formula & space group & method & mean atomic volume [Å³ per atom] \\
\hline
AgAuPtTi & I$\bar{4}$m2, No. 119 & AM05 & 15.6 \\